Calculated properties

Within HISS, Zn2MgS2Te [P3m1] (cell parameters taken from CdZn2S2Te) is found to have a calculated smallest direct gap of 1.752 eV.
Within LDA, CdSiP2 chalcopyrite (biaxially strained by +2% in the (100) plane, cell otherwise fixed) is found to have a calculated smallest direct gap of 1.346 eV. Experiment gives unstrained CdSiP2 (chalcopyrite, I-42d) a smallest direct gap of 2.75 eV (300 K, electroreflectance).
Within HSE06, Cs4BiAsSb4 [Fmm2] (on the lattice of Fr4BiAsSb4) is found to have a calculated smallest direct gap of 0.820 eV.
ordered Ga0.75Al0.25P0.75Sb0.25 [Amm2] was studied in HSE06, where its calculated smallest direct gap equals 0.859 eV.